DFT results

Compound  System  Theory  Remark  Thermochemical threshold energy at 0 K [eV]
dissociative electron capture by gaseous AlOF to give AlF + O⁻  -  B2GP-PLYP-D3(BJ)//ωB97X-D3(BJ)  not checked against measurements  2.82
ion-pair process e⁻ + Pt(CO)2(NH3) → [Pt(CO)(NH3)]⁻ + [CO]⁺ + e⁻ (gas phase)  -  PBE0-D3(BJ)//ωB97X-D3(BJ)  not checked against measurements  14.27
dissociative electron capture by gaseous AsH2(CF3) to give AsH(CF3) + H⁻  -  CCSD(T)//ωB97X-D3(BJ)  not checked against measurements  2.41
electron-impact fragmentation of MoHCl3 gas into the cation MoCl3⁺ and the atomic anion H⁻  -  B2GP-PLYP-D3(BJ)//ωB97X-D3(BJ)  not checked against measurements  10.73
the gas-phase dissociative electron attachment e⁻ + GeMe(SiH3) → GeMe + SiH3⁻  -  r2SCAN-D4//ωB97X-D3(BJ)  not checked against measurements  0.99
the gas-phase dissociative electron attachment e⁻ + Ga(Me-amd) → Ga⁻ + Me-amd  Me-amd: N,N'-dimethylacetamidinato  B2GP-PLYP-D3(BJ)//ωB97X-D3(BJ)  not checked against measurements; an atom's spin-orbit lowering may be too small  3.65
ionizing electron collision that splits a free TeBr molecule to give Br + Te⁺ + 2e  -  PBE0-D3(BJ)//ωB97X-D3(BJ)  not checked against measurements  11.32
F-loss channel forming ZrF(OH)⁻ in DEA to gaseous ZrF2(OH)  -  PBE0-D3(BJ)//ωB97X-D3(BJ)  not checked against measurements  6.12
dissociative electron capture by gaseous TaF2Cl3 to give TaFCl3 + F⁻  -  CCSD(T)//ωB97X-D3(BJ)  not checked against measurements  2.26
the gas-phase dissociative ionization e⁻ + AlMe2(CF3) → AlMe2 + CF3⁺ + 2 e⁻  -  PBE0-D3(BJ)//ωB97X-D3(BJ)  not checked against measurements  12.40
dissociative electron capture by gaseous NH2Br to give NH2 + Br⁻  -  PBE0-D3(BJ)//ωB97X-D3(BJ)  not checked against measurements  -1.13
gas-phase reaction e + HCNH → CH⁺ + NH + 2e  parent molecule: iminomethyl radical  B2GP-PLYP-D3(BJ)//ωB97X-D3(BJ)  not checked against measurements  17.74
the gas-phase dissociative electron attachment e⁻ + HfCl → Hf + Cl⁻  -  B2GP-PLYP-D3(BJ)//ωB97X-D3(BJ)  not checked against measurements; spin-contaminated; an atom's spin-orbit lowering may be too small  1.57
dissociative electron ionisation of an isolated VO(NH2)3 molecule into VO(NH2)2⁺, neutral NH2 and 2 outgoing electrons  -  ωB97M-V//ωB97X-D3(BJ)  not checked against measurements  10.93
the gas-phase ion-pair formation e⁻ + Mo(NtBu)(OH)2 → Mo(NtBu)(OH)⁺ + OH⁻ + e⁻  -  ωB97M-V//ωB97X-D3(BJ)  not checked against measurements; a ground state's spin is unsure  9.55
gas-phase dissociative ionization e⁻ + TeCl(NHMe) → Te(NHMe)⁺ + Cl + 2 e⁻  -  PBE0-D3(BJ)//ωB97X-D3(BJ)  not checked against measurements; a ground state's spin is unsure  10.54